## gaseous ScPhCl2, name: dichloro(phenyl)scandium
PBE0-D3(BJ)//ωB97X-D3(BJ) results
remark: not checked against measurements
adiabatic ionization energy (rearranged cation): 7.97 eV
vertical electron affinity: 1.01 eV
adiabatic electron affinity EA_ad (anion undergoes rearrangement): 1.50 eV
vertical detachment energy of the rearranged anion: 1.77 eV

## gaseous MoCl4(NMe2), name: tetrachloro(dimethylamido)molybdenum
ωB97M-V//ωB97X-D3(BJ) results
remark: not checked against measurements; the ion is at best metastable
adiabatic ionization energy: 8.53 eV